Calculations on ordered LaTa0.5Nb0.5O4 [Cm] with DFT-HSE06 (remark: doubtful: it includes the strain energy of another functional's geometry) yield an excess enthalpy over a mechanical mixture of Cmc21 LaTaO4 and Cmc21 LaNbO4 of 0.520 meV atom⁻¹.